DFT results

formula  case  method  isotropic component of the boron-11 hyperfine interaction [MHz]  dipolar hyperfine coupling T of ¹¹B (A∥ = a_iso + 2T) [MHz]  ¹¹B quadrupolar coupling constant C_Q [MHz]  N↑ − N↓ in the atom's Voronoi cell [electrons]
h-BN  C(B)-V(N) pair, at the measured lattice, charge +1, spin 1/2, about C2v symmetry, nucleus: B with 2 N at 1.42 to 1.47 Å, 2.66 Å from the atom with the most spin, mean of 2 alike  DD-PBE0 on HSE06 geometries  110  8.33  3.51  0.131